Computed values

[r2SCANh, of the electrons alone, at long wavelengths] V2Mo2O11 in P1: n = 2.232, Δn = 0.509
[HSE06, on the structure from r2SCAN+U, of the electrons alone, at long wavelengths] KNa₂CaFe₂(PO₄)₃ in C2/c: n = 1.650, Δn = 0.015
[PBE0, of the electrons alone, at long wavelengths] SrAl₂O(BO₃)₂ in R32: n = 1.519, Δn = 0.066
[r2SCAN, of the electrons alone, at long wavelengths] Zr₃TaO₃NS₄ in P2₁: n = 2.807, Δn = 0.085
[HSE06, on the structure from r2SCAN, of the electrons alone, at long wavelengths] Ti3Ru2O11 in C2/c: n = 3.161, Δn = 0.786
[r2SCANh, of the electrons alone, at long wavelengths] Bi8Zr3Ti5O28 in P1: n = 2.325, Δn = 0.028
[HSE06+D3, of the electrons alone, at long wavelengths] SeS2 in P-3m1: n = 4.446, Δn = 2.077
[HSEsol, of the electrons alone, at long wavelengths] BaScHfSbSe6 in Pc: n = 2.982, Δn = 0.153
[PBEsol, of the electrons alone, at long wavelengths] CaGa₃AlThN₆ in P1: n = 2.512, Δn = 0.052
[r2SCAN, of the electrons alone, at long wavelengths] TlNbO₂F₂ in Pc: n = 2.042, Δn = 0.254
[r2SCAN+U, of the electrons alone, at long wavelengths] NbVO₅ in Cc: n = 2.180, Δn = 0.185
[r2SCAN, of the electrons alone, at long wavelengths] La₈Ge₁₀Si₈O₁₃ in P-3m1: n = 2.886, Δn = 0.502
[HSE06, on the structure from r2SCAN+U, of the electrons alone, at long wavelengths] maricite sodium iron phosphate: n = 1.691, Δn = 0.023 [measured: refractive index = 1.695 (maricite, at 589 nm)]
[r2SCAN0, of the electrons alone, at long wavelengths] Lu₄Be₃O₉ in P2₁/c: n = 1.787, Δn = 0.039
[HSE06, on the structure from r2SCAN, of the electrons alone, at long wavelengths] gadolinia (Gd₂O₃) in C2/m: n = 2.018, Δn = 0.053 [measured: Gd2O3 (Ia-3): refractive index = 1.96]
[r2SCAN, of the electrons alone, at long wavelengths] SnMo₄Tc₂Se₈ in P-1: n = 4.269, Δn = 0.149